Relaxed structures from a DFT study of N in place of O at the 180° domain wall on (010) in polar orthorhombic (Pca21) Hf0.5Zr0.5O2

They can include metastable forms and reference structures, such as a clean host or a free molecule. Learned potentials proposed many of the starting structures, and made any amorphous part.

The defect with the wall at one place (Hf36NO143Zr36, charge -1), relaxed in r2SCAN+rVV10:
216
Lattice="5.0963 5.1984 0 -5.0963 5.1984 0 -0.0008 0.0003 45.0841" pbc="T T T"
O 1.228 3.748 -0.001
O -1.3 4.041 0.016
O 3.796 4.041 0.016
O -3.872 6.258 0.021
O 1.224 6.258 0.021
O 1.228 8.947 -0.001
Hf 0.008 2.529 1.201
Zr -2.502 5.284 1.223
Zr 2.595 5.284 1.223
Hf 0.008 7.728 1.2
O 1.753 1.929 2.212
O 1.753 7.128 2.212
O -0.791 5.994 2.25
O 4.305 5.994 2.25
O -0.892 3.432 2.771
O -3.441 4.492 2.819
O 1.655 4.492 2.819
O -0.892 8.63 2.771
Zr -2.615 2.768 3.859
Zr 2.481 2.768 3.859
Hf -0.068 5.077 3.877
Hf -0.068 10.275 3.877
O -1.311 1.429 4.841
O -3.875 6.421 4.838
O 1.222 6.421 4.838
O -1.311 6.628 4.841
O 1.216 3.833 5.215
O -1.315 4.014 5.213
O 3.782 4.014 5.213
O 1.216 9.032 5.215
Hf -0.051 2.464 6.198
Zr -2.598 5.381 6.206
Zr 2.498 5.381 6.206
Hf -0.051 7.662 6.199
O 1.791 1.964 7.155
O -0.746 5.928 7.18
O 4.35 5.928 7.18
O 1.791 7.162 7.155
O -0.764 3.336 7.868
O -3.324 4.557 7.893
O 1.773 4.557 7.893
O -0.764 8.534 7.867
Zr -2.616 2.786 8.875
Zr 2.48 2.786 8.874
Hf -0.069 5.058 8.881
Hf -0.069 10.257 8.881
O 1.209 1.247 9.811
O -1.323 1.403 9.813
O 1.209 6.445 9.811
O -1.323 6.602 9.813
O 1.198 3.85 10.226
O -1.334 3.999 10.223
O 3.762 3.999 10.223
O 1.198 9.048 10.225
Hf -0.066 2.456 11.192
Zr -2.615 5.388 11.201
Zr 2.482 5.387 11.201
Hf -0.067 7.655 11.191
O 1.79 1.971 12.134
O 1.788 7.169 12.134
O -0.748 5.919 12.158
O 4.348 5.919 12.159
O -0.764 3.329 12.862
O -3.325 4.561 12.888
O 1.773 4.563 12.889
O -0.765 8.527 12.862
Zr -2.629 2.788 13.871
Zr 2.469 2.787 13.874
Hf -0.081 5.057 13.877
Hf -0.082 10.252 13.878
O 1.197 1.248 14.791
O -1.336 1.399 14.795
O 1.198 6.448 14.796
O -1.333 6.598 14.795
O 1.181 3.854 15.214
O -1.351 3.995 15.209
O 3.745 3.995 15.214
O 1.181 9.049 15.214
Hf -0.08 2.454 16.18
Zr -2.629 5.388 16.195
Zr 2.467 5.392 16.198
Hf -0.078 7.651 16.189
O 1.788 1.979 17.104
O -0.758 5.911 17.138
O 4.342 5.912 17.136
O 1.782 7.171 17.124
O -0.779 3.323 17.845
O -3.344 4.556 17.874
O 1.759 4.563 17.881
O -0.785 8.518 17.855
Zr -2.64 2.799 18.882
Zr 2.438 2.786 18.866
Hf -0.109 5.048 18.872
Hf -0.11 10.246 18.864
O 1.159 1.261 19.719
O 1.164 6.469 19.781
O -1.357 6.587 19.772
O 3.73 6.57 19.788
O 1.157 3.876 20.202
O -1.365 3.987 20.191
O 3.719 3.985 20.214
O 1.151 9.067 20.217
Hf -0.064 2.432 21.189
Zr -2.659 5.436 21.188
Zr 2.43 5.393 21.164
Hf -0.115 7.656 21.159
N 1.755 1.95 22.119
O -0.733 5.908 22.134
O 1.746 7.171 22.114
O 4.26 5.919 22.168
O -0.78 3.333 22.857
O -3.32 4.532 22.897
O 1.782 4.603 22.9
O -0.723 8.521 22.875
Zr -2.613 2.777 23.813
Zr 2.479 2.762 23.773
Hf -0.062 5.058 23.832
Hf -0.044 10.271 23.823
O -1.324 1.422 24.839
O 1.203 6.436 24.831
O -1.324 6.602 24.83
O -3.896 6.414 24.875
O 1.209 3.815 25.2
O -1.319 4.031 25.199
O 3.809 4.062 25.21
O 1.23 9.002 25.212
Hf -0.075 2.48 26.147
Hf -0.085 7.684 26.135
Zr -2.621 5.36 26.171
Zr 2.473 5.361 26.154
O 1.556 1.831 27.3
O -0.987 6.103 27.336
O 4.099 6.105 27.345
O 1.559 7.033 27.278
O -0.801 3.449 27.759
O -3.348 4.488 27.813
O 1.748 4.489 27.802
O -0.795 8.641 27.763
Zr -2.455 2.664 28.765
Hf 0.048 5.146 28.801
Zr -2.45 7.868 28.771
Hf 0.046 10.348 28.803
O 1.297 3.647 30.013
O -1.234 4.131 30.045
O 3.861 4.133 30.047
O 1.297 8.842 30.016
O -1.31 1.45 30.063
O -3.88 6.33 30.085
O 1.219 6.33 30.075
O -1.309 6.646 30.061
Hf -0.044 2.666 31.207
Zr -2.626 5.091 31.222
Zr 2.469 5.095 31.224
Hf -0.044 7.864 31.208
O -1.795 3.259 32.246
O -1.797 8.457 32.245
O 0.747 4.401 32.28
O 0.747 9.598 32.282
O 0.795 1.784 32.833
O 0.799 6.979 32.829
O -1.747 5.878 32.872
O 3.349 5.878 32.873
Hf 0.002 0.113 33.885
Hf 0.002 5.311 33.884
Zr -2.548 7.621 33.866
Zr 2.549 7.621 33.867
O 1.257 3.765 34.882
O -1.275 3.964 34.879
O 3.821 3.964 34.879
O 1.257 8.962 34.882
O -1.293 1.36 35.257
O -3.858 6.369 35.256
O 1.238 6.369 35.255
O -1.293 6.559 35.255
Hf -0.012 2.723 36.209
Zr -2.562 5.011 36.215
Zr 2.534 5.011 36.214
Hf -0.013 7.921 36.209
O -1.838 3.239 37.207
O 0.699 4.445 37.233
O -1.838 8.437 37.206
O 0.699 9.643 37.233
O 0.684 1.853 37.903
O -1.853 5.832 37.928
O 3.243 5.832 37.928
O 0.685 7.051 37.903
Hf -0.024 0.124 38.889
Hf -0.024 5.322 38.889
Zr -2.573 7.609 38.88
Zr 2.523 7.609 38.88
O 1.24 3.771 39.884
O -1.291 3.959 39.881
O 3.805 3.959 39.881
O 1.24 8.969 39.884
O -3.863 6.355 40.249
O 1.233 6.355 40.249
O -1.299 1.372 40.252
O -1.299 6.57 40.252
Hf -0.007 2.71 41.213
Zr -2.557 5.022 41.231
Zr 2.54 5.022 41.231
Hf -0.007 7.909 41.213
O -1.719 3.304 42.282
O 0.828 4.347 42.331
O -1.719 8.502 42.282
O 0.828 9.546 42.331
O 0.718 1.788 42.838
O 0.718 6.986 42.838
O -1.827 5.864 42.877
O 3.27 5.864 42.877
Zr 2.42 2.507 43.864
Hf -0.088 5.257 43.888
Hf 5.008 5.257 43.888
Zr 2.42 7.706 43.864
O -1.309 1.532 45.07
O -1.309 6.731 45.07
